Q: What does PBEsol give for an atomically thin sheet of V₂CO₂?
A: The average distance from each atom to its closest neighbor is 1.957 angstrom, the out-of-plane distance between the outermost atoms is 4.382 angstrom, the cell length a is 2.864 angstrom and the ⟨d_NN⟩ (V site, 6-fold coordination) is 1.985 angstrom.